Calculated properties

compound; case; functional; remark; result
two-atom system of uncharged Li and Cl in free space; lowest-energy state found, with respect to the isolated atoms; scalar-relativistic Hartree-Fock; not checked against measurements; "pair interaction energy at an interatomic distance of 0.6 Å 99.29 eV; pair interaction energy at an interatomic distance of 0.7 Å 63.40 eV; pair interaction energy at an interatomic distance of 0.8 Å 43.60 eV; pair interaction energy at an interatomic distance of 0.9 Å 30.98 eV; pair interaction energy at an interatomic distance of 1 Å 21.31 eV; pair interaction energy at an interatomic distance of 1.1 Å 13.70 eV"
an isolated pair of neutral K and W atoms; lowest electronic state found, relative to the separate atoms; scalar-relativistic Hartree-Fock; not checked against measurements; "pair interaction energy at an interatomic distance of 0.3 Å 8087.4 eV; pair interaction energy at an interatomic distance of 0.35 Å 5404.1 eV; pair interaction energy at an interatomic distance of 0.4 Å 3722.4 eV; pair interaction energy at an interatomic distance of 0.45 Å 2610.3 eV; pair interaction energy at an interatomic distance of 0.5 Å 1873.0 eV; pair interaction energy at an interatomic distance of 0.6 Å 1037.4 eV"
two-atom system of uncharged Kr and Zr in free space; lowest-energy state found, with respect to the isolated atoms; scalar-relativistic Hartree-Fock; not checked against measurements; "pair interaction energy at an interatomic distance of 1.3 Å 66.88 eV; pair interaction energy at an interatomic distance of 1.4 Å 46.90 eV; pair interaction energy at an interatomic distance of 1.5 Å 33.26 eV; pair interaction energy at an interatomic distance of 1.6 Å 23.79 eV; pair interaction energy at an interatomic distance of 1.8 Å 12.22 eV; pair interaction energy at an interatomic distance of 2 Å 6.323 eV"
two-atom system of uncharged Co and In in free space; lowest-energy state found, with respect to the isolated atoms; scalar-relativistic MP2; not checked against measurements; "pair interaction energy at an interatomic distance of 0.8 Å 372.0 eV; pair interaction energy at an interatomic distance of 0.9 Å 235.8 eV; pair interaction energy at an interatomic distance of 1 Å 151.4 eV; pair interaction energy at an interatomic distance of 1.1 Å 97.55 eV; pair interaction energy at an interatomic distance of 1.3 Å 39.57 eV; pair interaction energy at an interatomic distance of 2 Å -0.298 eV"
two-atom system of uncharged K and Zr in free space; lowest-energy state found, with respect to the isolated atoms; scalar-relativistic r2SCAN; "not checked against measurements; r2SCAN's free Zr atom has a configuration that isn't the lowest in CCSD(T)"; pair interaction energy at an interatomic distance of 2.8 Å -0.262 eV
two-atom system of uncharged Li and Pt in free space; lowest-energy state found, with respect to the isolated atoms; scalar-relativistic ωB97M-V; "not checked against measurements; lacks spin-orbit coupling, which matters here"; "pair interaction energy at an interatomic distance of 0.7 Å 124.0 eV; pair interaction energy at an interatomic distance of 0.8 Å 74.28 eV; pair interaction energy at an interatomic distance of 0.9 Å 44.82 eV; pair interaction energy at an interatomic distance of 1 Å 27.07 eV; pair interaction energy at an interatomic distance of 1.1 Å 16.31 eV; pair interaction energy at an interatomic distance of 1.2 Å 9.727 eV"
two-atom system of uncharged Ne and Fe in free space; lowest-energy state found, with respect to the isolated atoms; scalar-relativistic ωB97M-V; not checked against measurements; "pair interaction energy at an interatomic distance of 1 Å 44.36 eV; pair interaction energy at an interatomic distance of 1.1 Å 28.13 eV; pair interaction energy at an interatomic distance of 1.2 Å 17.80 eV; pair interaction energy at an interatomic distance of 1.3 Å 11.35 eV; pair interaction energy at an interatomic distance of 1.4 Å 7.155 eV; pair interaction energy at an interatomic distance of 1.5 Å 4.585 eV"
two-atom system of uncharged Y and W in free space; lowest-energy state found, with respect to the isolated atoms; scalar-relativistic ωB97M-V; not checked against measurements; "pair interaction energy at an interatomic distance of 0.8 Å 594.5 eV; pair interaction energy at an interatomic distance of 0.9 Å 362.4 eV; pair interaction energy at an interatomic distance of 1 Å 223.4 eV"